Calculated properties

According to optB86b-vdW, Hf8Si (space group I4/mmm, #139) has a N(E) within ~0.4 eV of EF of 1.016 states/eV per atom.

According to r2SCAN+D3(BJ)-ATM+SOC, Bi2VZr3Hf3 (space group P31m, #157) (remark: doubtful: the average over energy may be far from the value at the Fermi level itself, and can even change the other way) has a N(E) within ~0.4 eV of EF of 0.757 states/eV per atom.

At the r2SCAN+SOC level, Na substituting for Zr (site 1 of 2) in Hf4Zr3Ti (space group Pmn21) (1 in 12) shows a N(E) within ~0.4 eV of EF of 0.948 states/eV per atom.

At the DFT-HSE06 level, a Pb-for-As substitution in PdAsO4 (space group I41md, #109) (1 in 6) shows a N(E) within ~0.4 eV of EF of 0.171 states/eV per atom.

According to DFT-r2SCAN, GaInNb6 (space group Pm-3, #200) has a N(E) within ~0.4 eV of EF of 1.216 states/eV per atom and a mixing enthalpy with respect to Pm-3n Nb3In and Pm-3n Nb3Ga of 10.59 meV/atom.

At the DFT-PBEsol level, a neutral Ba interstitial in Ba3Sc2O7 (space group I4/mmm) (24-atom cell) shows a N(E) within ~0.4 eV of EF of 0.777 states/eV per atom.

At the DFT-r2SCAN level, PtSeTe (space group P-3m1, #164) shows a N(E) within ~0.4 eV of EF of 0.329 states/eV per atom.

At the rVV10 level, an atomically thin sheet of V2Hf2S4TeSe3 shows a N(E) within ~0.4 eV of EF of 0.530 states/eV per atom, a spin polarisation in the vicinity of the Fermi level of 74.30 % and a maximum spin magnetic moment on a single atom of 1.225 μB.

According to r2SCAN+rVV10, InMoCr4V6 (space group Immm, #71) has a N(E) within ~0.4 eV of EF of 0.828 states/eV per atom and a mixing enthalpy with respect to Immm V6Cr5In and Immm V6Mo5In of 15.42 meV/atom.

According to DFT-HSE06, a Zn-for-Mn substitution in MnZrGe2 (space group P4/nmm, #129) (1 in 8) has a N(E) within ~0.4 eV of EF of 0.293 states/eV per atom, a spin polarisation in the vicinity of the Fermi level of -7.04 %, a total spin moment per cell of 28.22 μB and a maximum spin magnetic moment on a single atom of 4.174 μB.

According to r2SCAN+SOC, a neutral Ir vacancy (14-fold site) in Mg2Ta2Ir3 (space group R-3m) (28-atom cell) has a N(E) within ~0.4 eV of EF of 0.420 states/eV per atom.

At the optB88-vdW level, Y substituting for Zr in Zr2PdAl3 (space group R-3m) (1 in 8) shows a N(E) within ~0.4 eV of EF of 0.854 states/eV per atom.

At the r2SCAN+rVV10 level, a C-for-B substitution in NbSc2B6 (space group P6/mmm, #191) (5.56% C) shows a N(E) within ~0.4 eV of EF of 0.141 states/eV per atom.

At the WC level, Pt substituting for Nb in Nb (space group Im-3m) (1 in 32) shows a N(E) within ~0.4 eV of EF of 1.307 states/eV per atom.

According to optB88-vdW, a neutral Hf-on-Fe antisite in FeV3Hf2 (space group R-3m, #166) (24-atom cell) has a N(E) within ~0.4 eV of EF of 1.106 states/eV per atom.

According to DFT-PBEsol, the neutral Mg vacancy in SnCuAu4Mg2 (space group R-3m, #166) (32-atom cell) has a N(E) within ~0.4 eV of EF of 0.301 states/eV per atom.